| Formula | System | Functional | Remark | Result |
|---|---|---|---|---|
| non-crystalline In–Ga–Zn oxide with [In]:[Ga]:[Zn] = 4:1:1 | 12 Zn atoms, pristine, quenched model 7 | r²SCAN with semicore states | such values missed their lab check; a learned potential made the glass | mean absolute ⁶⁷Zn quadrupolar coupling constant C_Q over all sites 22.7 MHz; average absolute ⁶⁷Zn NQCC (C_Q) across the 8 sites bonded to 4 O atoms 21.9 MHz; average absolute ⁶⁷Zn NQCC (C_Q) across the 3 sites bonded to 5 O atoms 16.2 MHz |
| amorphous In-Zn oxide (In:Zn = 1:5) | 60 Zn atoms, defect-free, quenched sample 6 | r²SCAN with semicore states | such values missed their lab check; a learned potential made the glass | mean absolute ⁶⁷Zn quadrupolar coupling constant C_Q over all sites 21.7 MHz; average absolute ⁶⁷Zn NQCC (C_Q) across the 5 sites bonded to 3 O atoms 52.6 MHz; average absolute ⁶⁷Zn NQCC (C_Q) across the 50 sites bonded to 4 O atoms 19.5 MHz; average absolute ⁶⁷Zn NQCC (C_Q) across the 5 sites bonded to 5 O atoms 13.6 MHz |
| amorphous InZnO_x (In/Zn = 5/1) | 12 Zn atoms, pristine, quenched model 7 | r²SCAN with semicore states | such values missed their lab check; a learned potential made the glass | mean absolute ⁶⁷Zn quadrupolar coupling constant C_Q over all sites 22.0 MHz; average absolute ⁶⁷Zn NQCC (C_Q) across the 8 sites bonded to 4 O atoms 22.6 MHz; average absolute ⁶⁷Zn NQCC (C_Q) across the 4 sites bonded to 5 O atoms 20.8 MHz |
| non-crystalline In–Ga–Zn oxide with [In]:[Ga]:[Zn] = 2:1:3 | 36 Zn atoms, pristine, quenched model 7 | r²SCAN with semicore states | such values missed their lab check; a learned potential made the glass | mean absolute ⁶⁷Zn quadrupolar coupling constant C_Q over all sites 22.9 MHz; average absolute ⁶⁷Zn NQCC (C_Q) across the 30 sites bonded to 4 O atoms 23.0 MHz; average absolute ⁶⁷Zn NQCC (C_Q) across the 5 sites bonded to 5 O atoms 16.3 MHz |